{"compound": "AgSb", "space_group": "No. 51", "method": "DFT (PBEsol)", "remark": "doubtful", "reflectance at 589 nm [%]": 77.98, "refractive index at 589 nm": 1.838, "extinction coefficient at 589 nm": 5.034}
{"compound": "chromium mononitride (CrN)", "space_group": "No. 62", "method": "DFT (r2SCAN)", "remark": "doubtful: two programs disagree under PBEsol", "reflectance at 589 nm [%]": 56.43, "extinction coefficient at 589 nm": 3.436}
{"compound": "Rb₂Sn₂AsBi", "space_group": "No. 156", "method": "TM", "reflectance at 589 nm [%]": 42.26, "refractive index at 589 nm": 3.810, "extinction coefficient at 589 nm": 1.805, "refractive index at 193 nm": 0.778, "extinction coefficient at 193 nm": 1.691}
{"compound": "NiMnS₂", "space_group": "No. 115", "method": "rev-vdW-DF2", "reflectance at 589 nm [%]": 42.20, "refractive index at 589 nm": 2.812, "extinction coefficient at 589 nm": 2.220, "refractive index at 193 nm": 1.546, "extinction coefficient at 193 nm": 1.613}
{"compound": "Al₂Ni₄Ir₂C", "space_group": "No. 123", "method": "SCAN+rVV10", "reflectance at 589 nm [%]": 57.56, "refractive index at 589 nm": 2.692, "extinction coefficient at 589 nm": 3.427, "refractive index at 193 nm": 2.087, "extinction coefficient at 193 nm": 1.659}
{"compound": "PbSnIr", "space_group": "No. 123", "system": "2/2 superlattice", "method": "rSCAN", "reflectance at 589 nm [%]": 61.88, "refractive index at 589 nm": 2.684, "extinction coefficient at 589 nm": 3.820, "refractive index at 193 nm": 1.341, "extinction coefficient at 193 nm": 2.364}
{"compound": "GaHgNi", "space_group": "No. 131", "method": "SCAN+rVV10", "reflectance at 589 nm [%]": 37.98, "refractive index at 589 nm": 3.099, "extinction coefficient at 589 nm": 1.785, "refractive index at 193 nm": 1.000, "extinction coefficient at 193 nm": 1.883}
{"compound": "MoCrAs₄", "space_group": "No. 187", "system": "1/1 superlattice", "method": "TASK", "reflectance at 589 nm [%]": 44.78, "refractive index at 589 nm": 4.370, "extinction coefficient at 589 nm": 1.679, "refractive index at 193 nm": 1.519, "extinction coefficient at 193 nm": 2.660}
{"compound": "CdTi2C", "space_group": "R-3m", "method": "r2SCAN-L", "reflectance at 589 nm [%]": 48.13, "refractive index at 589 nm": 2.824, "extinction coefficient at 589 nm": 2.675, "refractive index at 193 nm": 1.040, "extinction coefficient at 193 nm": 2.233}
{"compound": "Ni₄Pt", "space_group": "No. 87", "method": "DFT (PBEsol)", "reflectance at 589 nm [%]": 69.67, "refractive index at 589 nm": 2.366, "extinction coefficient at 589 nm": 4.458, "refractive index at 193 nm": 1.357, "extinction coefficient at 193 nm": 1.854}
{"compound": "SnNiN₂", "space_group": "No. 122", "method": "DFT (r2SCAN)", "remark": "doubtful: a missing or small moment may come from starting with too little spin, or none", "reflectance at 589 nm [%]": 42.66, "refractive index at 589 nm": 1.715, "extinction coefficient at 589 nm": 2.143, "refractive index at 193 nm": 1.510, "extinction coefficient at 193 nm": 1.513}
{"compound": "indium(III) nitride (InN)", "space_group": "No. 136", "method": "B1WC", "reflectance at 589 nm [%]": 19.91, "refractive index at 589 nm": 2.487, "extinction coefficient at 589 nm": 0.511, "refractive index at 193 nm": 1.972, "extinction coefficient at 193 nm": 1.127, "measured": "InN (P63mc): refractive index = 2.9 (infrared)"}
{"compound": "Cr₂V", "space_group": "No. 227", "method": "DFT (r2SCAN)", "reflectance at 589 nm [%]": 66.79, "extinction coefficient at 193 nm": 2.437}
{"compound": "PbSnW₆", "space_group": "No. 200", "system": "1/1 superlattice", "method": "optPBE-vdW", "reflectance at 589 nm [%]": 56.74, "refractive index at 589 nm": 4.479, "extinction coefficient at 589 nm": 3.376, "refractive index at 193 nm": 2.061, "extinction coefficient at 193 nm": 2.605}
{"compound": "Sr₄Ag₄AsPBi₂", "space_group": "No. 156", "system": "1/1 superlattice", "method": "WC", "reflectance at 589 nm [%]": 55.01, "refractive index at 589 nm": 4.995, "extinction coefficient at 589 nm": 2.910, "refractive index at 193 nm": 1.275, "extinction coefficient at 193 nm": 1.862}
{"compound": "Tl₂Zn₄NbTa", "space_group": "No. 123", "system": "2/2 superlattice", "method": "DFT (PBEsol)", "remark": "doubtful: the k-mesh, or the interpolation on it, may be too coarse", "reflectance at 589 nm [%]": 52.91, "refractive index at 589 nm": 4.215, "extinction coefficient at 589 nm": 2.934}
{"compound": "WMoSn₂O₈", "space_group": "No. 44", "system": "1/1 superlattice", "method": "DFT (PBEsol)", "remark": "doubtful", "reflectance at 589 nm [%]": 8.588, "refractive index at 589 nm": 1.541, "extinction coefficient at 589 nm": 0.535, "refractive index at 193 nm": 1.920, "extinction coefficient at 193 nm": 1.085}
{"compound": "Sn₂Au₃Ag₃", "space_group": "No. 25", "system": "1/1 superlattice", "method": "DFT (r2SCAN)", "reflectance at 589 nm [%]": 74.04, "refractive index at 589 nm": 2.053, "extinction coefficient at 589 nm": 4.724, "refractive index at 193 nm": 1.125, "extinction coefficient at 193 nm": 1.613}
{"compound": "ordered Sc₀.₅Ga₀.₅N", "space_group": "No. 26", "method": "HSE06+BSE", "reflectance at 589 nm [%]": 19.84, "refractive index at 589 nm": 2.607}
{"compound": "Sn₂Ni₃Cu₃", "space_group": "No. 187", "system": "1/1 superlattice", "method": "DFT-LDA", "reflectance at 589 nm [%]": 53.36, "refractive index at 589 nm": 2.569, "extinction coefficient at 589 nm": 3.049, "refractive index at 193 nm": 1.493, "extinction coefficient at 193 nm": 2.153}
{"compound": "BaAu2AlGa", "space_group": "Pmm2", "system": "1 + 1 superlattice", "method": "rSCAN", "remark": "doubtful", "reflectance at 589 nm [%]": 65.09, "refractive index at 589 nm": 2.454, "extinction coefficient at 589 nm": 4.023}
{"compound": "Pd₂V₅Nb₅", "space_group": "No. 51", "system": "2/2 superlattice", "method": "DFT (r2SCAN)", "reflectance at 589 nm [%]": 63.01, "refractive index at 589 nm": 3.197, "refractive index at 193 nm": 0.945, "extinction coefficient at 193 nm": 2.590}
{"compound": "SnNi₂Co₂U", "space_group": "No. 115", "system": "2/2 superlattice", "method": "DFT (PBEsol)", "reflectance at 589 nm [%]": 57.62, "refractive index at 589 nm": 3.984, "extinction coefficient at 589 nm": 3.572, "refractive index at 193 nm": 1.286, "extinction coefficient at 193 nm": 2.382}
{"compound": "Mo4Rh2CoNi", "space_group": "Pmm2", "system": "1 + 1 superlattice", "method": "OFR2", "reflectance at 589 nm [%]": 63.77, "refractive index at 589 nm": 4.670, "extinction coefficient at 589 nm": 4.405, "refractive index at 193 nm": 0.943, "extinction coefficient at 193 nm": 2.735}
{"compound": "SnHf₂", "space_group": "No. 140", "method": "MS-B86bl", "reflectance at 589 nm [%]": 48.49, "refractive index at 589 nm": 3.688, "extinction coefficient at 589 nm": 2.581, "refractive index at 193 nm": 1.898, "extinction coefficient at 193 nm": 2.979}
{"compound": "ZrNbAl", "space_group": "P4/nmm", "method": "DFT-LDA", "reflectance at 589 nm [%]": 50.88, "refractive index at 589 nm": 3.403, "extinction coefficient at 589 nm": 2.885, "refractive index at 193 nm": 1.637, "extinction coefficient at 193 nm": 1.865}
{"compound": "InKO₂", "space_group": "No. 194", "method": "HSE06+BSE", "reflectance at 589 nm [%]": 11.78, "refractive index at 589 nm": 2.045}
{"compound": "LiSeAsS", "space_group": "No. 6", "method": "DFT (PBEsol)", "remark": "doubtful", "reflectance at 589 nm [%]": 45.08, "extinction coefficient at 589 nm": 2.415}
{"compound": "Zr4MnFeZn2", "space_group": "P4/mmm", "system": "1 + 1 superlattice", "method": "MS1", "reflectance at 589 nm [%]": 54.87, "refractive index at 589 nm": 3.733, "extinction coefficient at 589 nm": 3.269, "refractive index at 193 nm": 1.087, "extinction coefficient at 193 nm": 2.321}
{"compound": "Bi₂SnGaAl", "space_group": "No. 129", "system": "1/1 superlattice", "method": "DFT-LDA", "reflectance at 589 nm [%]": 82.35, "refractive index at 589 nm": 1.849, "extinction coefficient at 589 nm": 5.813, "refractive index at 193 nm": 0.363, "extinction coefficient at 193 nm": 1.998}
{"compound": "AgPdRhZr", "space_group": "No. 47", "method": "DFT (r2SCAN)", "reflectance at 589 nm [%]": 61.94, "refractive index at 589 nm": 5.821, "extinction coefficient at 589 nm": 3.827, "refractive index at 193 nm": 1.131, "extinction coefficient at 193 nm": 1.997}
{"compound": "GaAlSc₂N₄", "space_group": "No. 6", "system": "2/2 superlattice", "method": "HSE06+BSE", "reflectance at 589 nm [%]": 18.49, "refractive index at 589 nm": 2.509}